[BLYP] cadmium mercury sulfide (CdHg3S4) (space group P-43m): polycrystalline P-wave velocity = 3.206 km s⁻¹, transverse elastic wave velocity in the polycrystal = 1.597 km s⁻¹, Θ_D (elastic) = 174.4 K
[SevenNet-l3i5 (machine-learned potential)] ScAgZn2 (space group Fm-3m): polycrystalline P-wave velocity = 3.905 km s⁻¹, transverse elastic wave velocity in the polycrystal = 1.539 km s⁻¹, Θ_D (elastic) = 201.9 K